First-principles data

We ran RPBE on +2% strained Os(0001) at 100 Pa and 75 °C (remark: counted from water less hydrogen) and found that its energy of adsorbed O is -0.20 eV.